| Crystal | Space group | Method | Result |
|---|---|---|---|
| SnO$_2$ | No. 164 | r2SCAN+rVV10 | barrier height for layer gliding 8.66 meV/Å²; sliding energy barrier (higher value if there are two interlayer gaps) 8.66 meV/Å² |
| tri-α-PbO2-type ZnTa$_2$O$_6$ | - | DFT-r2SCAN | ρ 8.53 g/cc; decomposition energy (negative if stable) -17 meV per atom; cohesive energy 6.62 eV per atom |
| Mg$_2$HgI$_6$ | No. 2 | DFT-HSE06 | theoretical lowest direct bandgap 3.70 eV; ρ 3.66 g/cc; decomposition energy (negative if stable) 19 meV per atom |
| CdIn$_2$Zr$_2$S$_8$ | No. 44 | DFT-r2SCAN | magnetic moment 0.00 μB/atom |
| MnAl2Si | P63/mmc | DFT-r2SCAN | K$_0$ 132 GPa |
| Ru8B3 | P63/mmc | DFT-r2SCAN | shear modulus G 148 GPa; Young's modulus 385 GPa |
| CaCo$_2$Si$_2$ | No. 129 | DFT-r2SCAN | transport spin polarisation P$_t$ (negative for minority spin) 0.00 %; lowest plasma frequency ω$_p$ along any direction 2.33 eV; largest plasma energy ħω_p along any direction 4.33 eV; electron mean free path–resistivity product λρ_0 14.0 10⁻¹⁶ Ω m²; resistivity–mean free path product along the most favorable axis 10.8 10⁻¹⁶ Ω m²; worst-axis ρλ product 35.5 10⁻¹⁶ Ω m² |
| NiAlGe | No. 216 | DFT-PBEsol | ρ 6.04 g/cc; decomposition energy (negative if stable) -5 meV per atom; DOS at the Fermi level 0.34 per eV per atom |